Relaxed structures from a DFT study of Fe on Al's site at the Al core of the 90° Shockley partial in AlAs (F-43m)

They can include metastable forms and reference structures, such as a clean host or a free molecule. Learned potentials proposed many of the starting structures, and made any amorphous part.

The defect in the dipole's cell (Al287As288Fe, charge -1, net moment 2 μB), relaxed in r2SCAN:
576
Lattice="19.6482 -19.728 0.0167 22.0094 19.728 -0.0284 0 0 16.0645" pbc="T T T"
As 20.472 -16.857 0.027
Al 22.765 -16.027 0.02
As 15.687 -13.568 0.027
As 22.649 -13.566 0.011
Al 18.01 -12.743 0.022
As 10.991 -10.286 0.031
As 17.979 -10.275 0.015
Al 20.3 -9.455 0.009
Al 13.323 -9.443 0.007
As 20.334 -6.99 0.005
Al 29.52 -6.23 0.005
Al 8.627 -6.133 0.021
As 8.557 -3.665 0.025
As 36.264 -3.749 0.023
Al 3.848 -2.867 0.025
As 3.562 -0.409 0.045
As 38.269 -0.422 -0.004
Al 1.2 0.419 0.026
Al 35.912 0.354 0.014
As 35.487 2.82 0.03
As 7.655 2.901 0.011
Al 37.805 3.69 0.014
Al 16.657 3.755 -0.002
As 30.655 6.099 0.026
As 16.736 6.198 0.002
As 23.629 6.171 -0.007
Al 32.997 6.946 0.015
Al 19.039 7.009 -0.003
Al 25.967 6.981 -0.002
As 12.161 9.45 -0.014
As 26.003 9.449 0.001
As 19.062 9.462 0.004
Al 14.463 10.251 0.017
Al 21.368 10.288 -0.001
Al 28.334 10.27 0.011
As 14.431 12.689 0.05
As 21.333 12.746 0.003
As 28.315 12.743 0.002
Al 16.715 13.536 0.006
Al 23.643 13.569 -0.001
As 23.545 16.029 -0.002
Al 18.882 16.848 0.002
Al 31.857 -3.002 0.139
Al 8.088 0.46 0.064
Al 30.655 3.609 0.06
Al 14.001 0.635 0.181
As 32.254 -0.634 0.488
Al 11.529 0.649 1.605
As 12.264 -3.62 1.894
As 28.771 -0.472 1.917
Al 24.349 0.423 1.916
As 16.999 -16.852 2.04
Al 19.306 -16.025 2.034
As 19.186 -13.563 2.026
As 26.071 -13.511 1.998
Al 14.48 -12.78 2.035
Al 21.493 -12.742 2.018
As 14.476 -10.291 2.022
As 21.453 -10.281 2.014
As 28.338 -10.252 2
Al 16.81 -9.457 2.023
Al 23.758 -9.452 2.008
Al 30.657 -9.499 2.006
Al 9.83 -9.424 2.04
As 30.648 -7.074 2
As 16.848 -6.981 2.021
As 23.78 -6.995 2.004
As 9.842 -6.927 2.03
Al 19.186 -6.164 2.012
Al 26.088 -6.181 1.996
Al 12.193 -6.103 1.97
As 5.059 -3.674 2.042
As 19.312 -3.697 2.01
As 26.173 -3.722 1.985
Al 21.655 -2.862 1.992
Al 28.484 -2.931 1.983
Al 35.149 -2.911 2.045
Al 14.68 -2.849 1.99
As 34.76 -0.511 1.968
As 21.983 -0.409 1.971
Al 17.481 0.425 2.008
Al 39.364 0.418 2.006
As 4.246 2.868 2.015
As 17.742 2.878 2.003
As 24.682 2.873 1.978
As 10.96 2.994 1.96
Al 34.22 3.545 2.04
Al 20.057 3.713 2
Al 27.063 3.663 1.982
Al 6.494 3.775 1.983
Al 13.238 3.826 2.01
As 27.14 6.138 1.998
As 34.155 6.058 2.018
As 20.169 6.172 2.005
As 13.297 6.253 2.01
Al 29.491 6.943 2.037
Al 8.711 7.043 1.974
Al 15.607 7.01 2.014
Al 22.485 7.002 2.003
As 15.614 9.449 2.021
As 29.515 9.434 2.019
As 22.523 9.463 2.009
Al 17.909 10.279 2.013
Al 24.843 10.287 2.009
As 17.868 12.729 2.017
As 24.821 12.752 2.01
Al 20.161 13.562 2.01
Al 27.143 13.587 2.013
As 20.051 16.016 2.008
Al 22.34 16.851 2
As 22.055 19.309 1.985
Al 32.936 -6.256 2.092
Al 7.383 -2.796 2.061
As 15.168 -0.42 2.052
Al 4.702 0.428 2.058
As 31.771 2.757 2.11
As 32.897 -3.829 2.175
As 7.092 -0.338 2.151
Al 31.056 0.37 2.31
As 11.834 -0.429 3.784
Al 27.672 0.402 3.89
As 20.456 -16.857 4.045
Al 22.749 -16.026 4.04
As 15.693 -13.57 4.038
As 22.636 -13.569 4.03
Al 18.014 -12.745 4.034
Al 24.927 -12.734 4.023
As 10.993 -10.295 4.041
As 17.982 -10.279 4.027
As 24.885 -10.285 4.018
Al 20.302 -9.458 4.023
Al 27.184 -9.476 4.009
Al 13.318 -9.428 4.026
As 20.334 -6.994 4.018
As 27.179 -7.042 4.006
As 13.34 -6.935 4.008
Al 29.499 -6.324 4.004
Al 22.651 -6.164 4.011
Al 15.693 -6.134 4.029
Al 8.687 -6.034 4.042
As 29.488 -3.912 3.972
As 15.793 -3.659 4.037
As 22.764 -3.703 4.003
As 8.717 -3.512 4.046
Al 3.807 -2.877 4.036
Al 18.174 -2.858 4.019
Al 25.084 -2.878 3.991
Al 11.188 -2.81 3.952
As 3.482 -0.422 4.01
As 25.357 -0.422 3.97
As 38.255 -0.415 4.014
Al 1.153 0.417 4.018
Al 20.876 0.425 4.006
Al 35.881 0.387 3.954
As 28.205 2.828 4.014
As 35.49 2.842 4.037
As 14.329 2.883 3.986
As 21.191 2.877 4.002
As 7.565 3.024 4.011
Al 16.629 3.708 4.015
Al 23.53 3.706 3.991
Al 37.812 3.691 4.016
Al 9.852 3.822 4.001
As 16.723 6.163 4.019
As 23.644 6.171 4.004
As 9.859 6.257 3.973
Al 32.997 6.936 4.026
Al 12.158 7.041 4.014
Al 19.027 6.992 4.015
Al 25.98 6.989 4.005
As 19.052 9.447 4.019
As 12.154 9.47 4.011
As 26.024 9.464 4.012
Al 14.468 10.24 4.034
Al 21.357 10.278 4.017
Al 28.357 10.302 4.021
As 21.319 12.736 4.018
As 28.365 12.792 4.015
Al 16.722 13.54 4.033
Al 23.626 13.558 4.015
As 23.514 16.016 4.011
Al 18.894 16.857 4.019
As 36.282 -3.742 4.056
As 18.519 -0.408 4.056
Al 14.102 0.422 4.084
Al 30.635 3.6 4.109
As 30.648 6.091 4.065
As 14.448 12.669 4.061
Al 31.715 -3.035 4.179
Al 8.054 0.627 4.257
As 31.196 -0.617 4.635
Al 10.353 0.63 5.389
As 28.899 -0.622 5.738
As 19.177 -13.566 6.047
As 26.066 -13.52 6.044
Al 14.519 -12.742 6.048
Al 21.486 -12.746 6.042
As 14.495 -10.266 6.033
As 21.445 -10.285 6.034
As 28.337 -10.259 6.016
Al 23.75 -9.458 6.027
Al 30.649 -9.482 6.034
Al 9.832 -9.43 6.048
Al 16.825 -9.448 6.035
As 30.64 -7.052 6.034
As 16.861 -6.979 6.029
As 23.768 -7.003 6.022
As 9.843 -6.933 6.044
Al 19.194 -6.162 6.027
Al 26.078 -6.205 6.016
Al 12.189 -6.09 6.033
As 26.147 -3.754 6.002
As 5.018 -3.713 6.034
As 19.318 -3.699 6.022
As 12.252 -3.598 6.037
Al 28.466 -3.037 5.971
Al 21.657 -2.865 6.015
Al 7.325 -2.823 6.034
As 21.973 -0.412 6.021
As 34.854 -0.443 5.99
Al 24.305 0.437 5.994
Al 39.372 0.421 6.025
As 4.223 2.871 6.038
As 17.742 2.871 6.022
As 24.662 2.884 6.009
As 10.989 2.95 5.957
Al 20.058 3.703 6.012
Al 27.03 3.691 6.001
Al 6.484 3.762 6.042
Al 13.27 3.754 6
As 34.204 6.144 6.036
As 13.295 6.199 6.004
As 20.169 6.164 6.019
As 27.129 6.157 6.02
Al 8.711 7.031 5.988
Al 15.597 6.998 6.027
Al 22.486 6.991 6.014
As 15.61 9.441 6.04
As 29.511 9.445 6.034
As 22.518 9.452 6.021
Al 17.908 10.269 6.028
Al 24.838 10.27 6.02
As 17.872 12.718 6.036
As 24.805 12.732 6.019
Al 20.161 13.564 6.028
Al 27.124 13.558 6.016
As 20.053 16.019 6.029
Al 22.341 16.855 6.024
As 22.078 19.317 6.023
As 16.983 -16.853 6.062
Al 19.294 -16.029 6.057
Al 32.944 -6.269 6.08
As 32.901 -3.841 6.132
Al 35.123 -2.902 6.051
Al 14.657 -2.806 6.068
As 6.762 -0.42 6.076
Al 4.492 0.41 6.064
Al 17.371 0.425 6.077
As 31.952 2.83 6.121
Al 34.299 3.671 6.059
Al 29.48 6.961 6.053
As 14.998 -0.358 6.201
Al 32.557 0.425 6.363
As 10.197 -0.438 7.627
Al 10.838 -2.809 7.942
As 25.522 -0.415 7.931
Al 27.929 0.403 7.866
Al 24.929 -12.71 8.047
As 17.979 -10.275 8.048
As 24.895 -10.261 8.038
Al 20.3 -9.454 8.043
Al 27.202 -9.456 8.027
Al 13.324 -9.447 8.044
As 13.363 -6.967 8.023
As 20.333 -6.989 8.038
As 27.21 -7.011 8.026
Al 15.708 -6.154 8.041
Al 22.653 -6.16 8.031
Al 29.52 -6.23 8.038
As 29.558 -3.787 8.017
As 8.525 -3.692 8.047
As 15.831 -3.691 8.042
As 22.776 -3.695 8.023
Al 18.19 -2.87 8.038
Al 25.103 -2.861 8.006
As 38.275 -0.422 8.034
Al 7.932 0.393 8.041
Al 20.853 0.426 8.025
Al 35.916 0.353 8.049
As 28.242 2.847 7.982
As 7.64 2.869 8.004
As 21.176 2.877 8.029
As 14.409 3.021 8.021
Al 23.515 3.71 8.02
Al 37.805 3.689 8.05
Al 9.877 3.797 7.954
Al 16.688 3.774 8.031
As 9.855 6.233 7.984
As 16.754 6.213 8.034
As 23.629 6.169 8.028
Al 32.998 6.944 8.046
Al 12.161 7.01 8.008
Al 19.051 7.019 8.029
Al 25.965 6.976 8.032
As 12.158 9.443 8.012
As 25.999 9.442 8.033
As 19.066 9.468 8.037
Al 14.46 10.248 8.048
Al 21.369 10.289 8.031
Al 28.329 10.26 8.043
As 21.329 12.745 8.035
As 28.302 12.728 8.03
Al 16.714 13.535 8.039
Al 23.636 13.563 8.03
As 23.529 16.021 8.029
Al 18.882 16.848 8.037
As 20.457 -16.858 8.069
Al 22.749 -16.027 8.064
As 15.688 -13.57 8.062
As 22.643 -13.566 8.052
Al 18.01 -12.744 8.057
As 10.992 -10.289 8.06
Al 8.612 -6.151 8.052
As 36.264 -3.749 8.056
Al 3.827 -2.874 8.055
As 3.501 -0.421 8.128
As 18.521 -0.422 8.057
Al 1.161 0.415 8.086
As 35.487 2.819 8.064
Al 30.654 3.608 8.092
As 30.654 6.098 8.057
As 14.429 12.687 8.081
Al 31.858 -3.002 8.171
Al 13.954 0.628 8.265
As 32.257 -0.634 8.519
Al 11.601 0.651 9.276
As 12.236 -3.584 9.913
As 28.772 -0.473 9.947
As 10.976 2.964 9.94
As 26.085 -13.544 10.036
As 21.452 -10.281 10.049
As 28.342 -10.271 10.029
Al 23.757 -9.451 10.046
Al 30.657 -9.504 10.034
As 30.647 -7.078 10.031
As 23.78 -6.994 10.038
Al 19.187 -6.165 10.048
Al 26.089 -6.181 10.03
Al 12.185 -6.077 9.997
As 26.174 -3.723 10.017
Al 21.656 -2.862 10.029
Al 28.485 -2.932 10.015
Al 14.667 -2.823 10.028
As 34.761 -0.512 10.001
As 21.991 -0.41 10.017
Al 24.353 0.423 9.955
As 4.263 2.865 10.048
As 17.737 2.871 10.047
As 24.683 2.873 10.015
Al 6.529 3.733 10.005
Al 20.048 3.708 10.041
Al 27.063 3.662 10.017
Al 13.234 3.831 9.991
As 27.139 6.136 10.032
As 20.166 6.168 10.04
As 13.298 6.258 10.031
Al 8.724 7.02 9.999
Al 15.606 7.014 10.039
Al 22.482 6.998 10.038
As 22.519 9.46 10.041
Al 17.909 10.281 10.045
Al 24.839 10.281 10.041
As 24.814 12.746 10.041
Al 20.161 13.562 10.044
Al 27.135 13.576 10.041
As 20.05 16.015 10.043
Al 22.339 16.849 10.038
As 16.997 -16.853 10.079
Al 19.304 -16.025 10.076
As 19.184 -13.564 10.063
Al 14.479 -12.782 10.069
Al 21.491 -12.742 10.057
As 14.476 -10.293 10.058
Al 16.81 -9.459 10.057
Al 9.831 -9.429 10.069
As 16.85 -6.985 10.058
As 9.842 -6.936 10.055
Al 32.935 -6.258 10.124
As 5.042 -3.686 10.067
As 19.315 -3.7 10.05
Al 35.149 -2.912 10.079
Al 7.365 -2.827 10.083
Al 4.699 0.422 10.11
Al 17.444 0.415 10.088
Al 39.359 0.417 10.054
As 31.771 2.757 10.142
Al 34.219 3.545 10.073
As 34.154 6.057 10.05
Al 29.491 6.94 10.07
As 29.514 9.43 10.051
As 15.615 9.453 10.052
As 17.868 12.73 10.051
As 22.048 19.306 10.052
As 32.897 -3.831 10.207
As 7.096 -0.367 10.204
As 15.137 -0.408 10.152
Al 31.057 0.369 10.34
As 11.44 -0.352 11.583
Al 27.678 0.401 11.922
As 24.891 -10.295 12.049
Al 27.19 -9.485 12.038
As 27.182 -7.05 12.037
As 13.334 -6.926 12.032
Al 29.5 -6.327 12.035
Al 22.651 -6.164 12.044
As 29.489 -3.914 12.003
As 22.768 -3.705 12.036
Al 25.088 -2.879 12.023
Al 11.108 -2.778 11.956
As 25.365 -0.424 12.004
Al 35.874 0.387 11.99
As 28.207 2.827 12.047
As 14.27 2.895 12.007
As 21.186 2.875 12.042
As 7.647 2.962 12.027
Al 16.586 3.699 12.038
Al 23.526 3.705 12.028
Al 9.918 3.792 12.003
As 9.875 6.235 11.999
As 16.709 6.156 12.048
As 23.64 6.169 12.039
Al 12.163 7.042 12.038
Al 19.016 6.987 12.045
Al 25.977 6.985 12.039
As 12.155 9.471 12.041
As 26.018 9.459 12.045
Al 21.355 10.278 12.049
As 28.353 12.779 12.044
Al 23.63 13.56 12.048
As 23.524 16.019 12.046
As 20.475 -16.856 12.081
Al 22.772 -16.028 12.073
As 15.691 -13.57 12.073
As 22.645 -13.571 12.063
Al 18.012 -12.746 12.068
Al 24.941 -12.747 12.052
As 10.991 -10.295 12.074
As 17.982 -10.281 12.061
Al 20.301 -9.459 12.056
Al 13.314 -9.421 12.056
As 20.336 -6.997 12.051
Al 8.675 -6.068 12.066
Al 15.69 -6.134 12.062
As 15.784 -3.663 12.068
As 36.281 -3.743 12.09
As 8.689 -3.565 12.062
Al 3.821 -2.878 12.072
Al 18.166 -2.86 12.054
As 3.525 -0.42 12.082
As 18.525 -0.413 12.105
As 38.245 -0.417 12.055
Al 1.18 0.419 12.071
Al 20.878 0.423 12.05
Al 13.837 0.455 12.061
As 35.487 2.843 12.071
Al 30.635 3.6 12.142
Al 37.809 3.691 12.052
As 30.648 6.091 12.098
Al 32.996 6.936 12.058
As 19.05 9.444 12.051
Al 14.468 10.24 12.065
Al 28.351 10.293 12.053
As 14.448 12.669 12.093
As 21.322 12.736 12.052
Al 16.722 13.54 12.067
Al 18.893 16.856 12.054
Al 31.715 -3.037 12.211
Al 8.279 0.588 12.201
As 31.197 -0.618 12.665
Fe 10.541 0.575 13.531
As 28.901 -0.624 13.771
As 28.344 -10.267 14.047
Al 26.081 -6.207 14.045
As 26.149 -3.757 14.033
As 19.32 -3.706 14.05
As 12.217 -3.578 14.039
Al 28.468 -3.038 14.003
Al 21.659 -2.868 14.046
As 34.847 -0.444 14.024
Al 24.315 0.436 14.026
As 10.941 2.922 14.019
As 17.707 2.869 14.048
As 24.665 2.883 14.041
Al 20.037 3.7 14.043
Al 27.032 3.691 14.034
Al 13.196 3.768 14.011
As 13.286 6.209 14.04
Al 8.731 7.021 14.015
Al 22.48 6.991 14.046
As 16.988 -16.851 14.093
Al 19.301 -16.029 14.086
As 19.18 -13.567 14.078
As 26.091 -13.541 14.065
Al 14.516 -12.739 14.079
Al 21.489 -12.747 14.07
As 14.492 -10.263 14.061
As 21.447 -10.286 14.065
Al 23.753 -9.459 14.052
Al 30.653 -9.483 14.067
Al 9.831 -9.431 14.082
Al 16.823 -9.449 14.067
As 30.64 -7.054 14.067
As 16.861 -6.983 14.058
As 23.77 -7.005 14.051
As 9.841 -6.935 14.075
Al 32.944 -6.269 14.112
Al 19.195 -6.166 14.058
Al 12.179 -6.075 14.05
As 5.05 -3.69 14.071
Al 35.121 -2.902 14.084
Al 7.374 -2.828 14.063
Al 14.622 -2.817 14.085
As 7.007 -0.379 14.1
As 14.88 -0.35 14.15
As 21.989 -0.418 14.051
Al 4.647 0.427 14.081
Al 17.312 0.428 14.078
Al 39.373 0.422 14.057
As 4.272 2.874 14.063
Al 6.545 3.735 14.06
Al 34.297 3.672 14.092
As 34.202 6.146 14.069
As 20.16 6.162 14.05
As 27.13 6.158 14.053
Al 15.59 6.997 14.056
Al 29.481 6.962 14.086
As 15.609 9.44 14.073
As 29.51 9.446 14.067
As 22.519 9.454 14.054
Al 17.907 10.268 14.06
Al 24.841 10.276 14.053
As 17.874 12.717 14.068
As 24.816 12.743 14.053
Al 20.163 13.564 14.062
Al 27.138 13.572 14.051
As 20.059 16.02 14.062
Al 22.349 16.855 14.058
As 22.08 19.316 14.055
As 32.899 -3.842 14.165
As 31.951 2.83 14.154
Al 32.553 0.425 14.396
As 10.433 -0.397 15.801
Al 27.932 0.403 15.899
As 13.358 -6.962 16.041
Al 25.105 -2.863 16.036
Al 10.888 -2.815 16.013
As 18.512 -0.422 16.039
As 25.527 -0.417 15.964
Al 20.851 0.426 16.036
As 28.244 2.847 16.014
Al 23.514 3.711 16.047
Al 9.888 3.829 15.994
As 9.859 6.258 16.038
Al 12.165 7.019 16.048
Al 24.935 -12.709 16.058
As 24.898 -10.261 16.06
Al 27.204 -9.456 16.054
As 27.21 -7.011 16.057
Al 15.706 -6.155 16.065
Al 22.654 -6.162 16.061
As 29.558 -3.787 16.05
As 15.825 -3.689 16.053
As 22.778 -3.698 16.053
Al 18.188 -2.873 16.058
As 21.173 2.877 16.051
As 14.338 3.031 16.052
